DFT results

Compound; Symmetry; System; Method; ΔE_sub [eV]
W₂C; P3̄1m; Sb substitutional on W (Sb_{W}), 1 out of 18; r2SCAN+D3(BJ)-ATM; 4.12
Mg₂PtGaO₆; R3; Si substitutional on Ga (Si_{Ga}), 1 out of 4; MACE-MPA-0 (machine-learned potential); -2.86